Calculated properties

- Sn(IO3)4 [#2], O vacancy, Wyck. 2i, x/a = 0.27, y/b = 0.14, z/c = 0.55: r2SCAN+rVV10 with HSE06 band edges (remark: further charges may be stable) transition level above valence band (+2/0) 1.76 eV, transition level below conduction band (+2/0) 2.45 eV
- alpha-Li5AlO4, Fe at the Li position, Wyckoff position 8c at (0.17, 0.62, 0.61): HSE06 transition level above valence band (+2/+1) 1.59 eV, transition level below conduction band (+2/+1) 5.04 eV, transition level above valence band (+1/0) 4.76 eV, transition level below conduction band (+1/0) 1.87 eV, transition level above valence band (0/-1) 6.28 eV, transition level below conduction band (0/-1) 0.35 eV
- NbOF3 [#63], F vacancy, 8g site at (0.22, 0.29, 0.25): DD-RSH-CAM (remark: further charges may be stable) transition level above valence band (+1/0) 5.24 eV, transition level below conduction band (+1/0) 0.61 eV
- La3CuSnSe7 [P63], interstitial H: r2SCAN+rVV10 with HSE06 band edges (remark: further charges may be stable) transition level above valence band (+1/-1) 1.09 eV, transition level below conduction band (+1/-1) 1.09 eV
- LaInGeS4 [P21], Sb on Ge's site: HSE06 transition level above valence band (+1/-1) 0.82 eV, transition level below conduction band (+1/-1) 1.35 eV
- GaAl3N4 [#8], Ho at the Ga position: r2SCAN with HSE06 band edges (remark: 4f levels left out) transition level above valence band (+1/0) 0.36 eV, transition level below conduction band (+1/0) 4.52 eV
- Ba3InSe4Br [#140], Sn at the In position: r2SCAN+rVV10 with HSE06 band edges transition level above valence band (+1/0) 2.18 eV, transition level below conduction band (+1/0) 0.97 eV, transition level above valence band (0/-1) 2.25 eV, transition level below conduction band (0/-1) 0.90 eV
- BaSiO3 [R-3m], P on Si's site, site 3b at 0 0 0.5: DD-RSH-CAM transition level above valence band (+1/-1) 5.14 eV, transition level below conduction band (+1/-1) 1.74 eV